Computed values

DFT-PBE gives the (11-20) face of beryllium [P63/mmc] (thickness t = 6.8 Å) a surface energy γ of 2.07 J m⁻². Measurements on Be (hcp, P63/mmc) find a mean surface energy of 1 J/m². DFT-PBE predicts that the (110) face of CuAu-type NaBi (thickness t = 14.4 Å) has a WF of 3.12 eV.